Simulation summary

GGA-PBEsol gives Ga1 La1 Mg2 Pt1 (I4mm) a ρλ product along [001] of 18.88 10⁻¹⁶ Ω m².